Calculated properties

With r²SCAN on HSE06 geometries, we obtain for the complex formed by a Ta dopant on a Hf site and H in an interstitial position (Ta(Hf)–H(i)) in m-hafnium oxide (charge +1, spin 1/2, about C1 symmetry, nucleus: Ta with 7 O at 2.06 to 2.19 Å and 1 H at 2.35 Å, part of the defect and with the most spin) (remark: this charge is never the stable one) a N↑ − N↓ in the atom's Voronoi cell of 0.651 electrons.